Calculated properties

We ran vdW-DF2 on MgTa₂C [R3m] (remark: doubtful: it includes the strain energy of another functional's geometry) and found that its formation energy per atom is -0.26 eV per atom.
When La₂Au [P-3m1] (cell parameters taken from La₂Ir) is calculated with hybrid DFT (HSE06) (remark: without LO-TO splitting), the maximum zone-center phonon frequency (no LO-TO splitting) is 98 cm-1.